Calculated properties

Compound	Symmetry	System	Functional	Remark	Result
BaSrTe$_{2}$	P4/mmm, tetragonal	under uniaxial strain of -2% in the [001] direction	WC	-	volume per atom 39 Å^3/atom
ZrAgGe$_{2}$	P4/nmm, tetragonal	-	MACE-MPA-0 (machine-learned potential)	-	Hill shear modulus 68.63 GPa; Young's modulus (Voigt–Reuss–Hill average) 174.0 GPa; C11 202.3 GPa; C12 110.9 GPa; C13 84.77 GPa; C33 167.9 GPa
NbMo4Pt2Ru	P-4m2	-	DFT (PBEsol)	-	computed electronic band gap 0.0 eV
Ge$_{5}$S$_{4}$Se	R-3m, rhombohedral	-	DFT (r2SCAN)	-	density 4.705 g/cm^3; mean distance to the closest neighbouring atom 2.713 Å; unit-cell parameter a 3.848 Å; cell length c 47.10 Å; average Ge-site bond length (6 nearest neighbors) 2.720 Å
LaAu$_{2}$B$_{2}$C	I4/mmm, tetragonal	-	hybrid DFT (HSE06)	-	C33 269.1 GPa; C44 59.31 GPa; Poisson's ratio (Voigt–Reuss–Hill average) 0.322; v$_{L}$ (polycrystal) 4.653 km/s; transverse acoustic velocity v$_{T}$ in polycrystalline form 2.382 km/s; elastic-constant Debye temperature T$_{D}$ 325.6 K
Y$_{2}$PtAu	P4/mmm, tetragonal	at the lattice parameters of Ca$_{2}$PtAu	DFT (r2SCAN)	-	mean distance to the closest neighbouring atom 3.045 Å; average Y-site bond length (14 nearest neighbors) 3.271 Å
H$_{6}$O$_{2}$ICl	R3m, rhombohedral	-	r2SCAN+rVV10	-	enthalpy of formation -0.9 eV per atom
RbBeSb	P-6m2, hexagonal	-	DFT (PBEsol)	without LO-TO splitting	top zone-centre optical mode 495 cm-1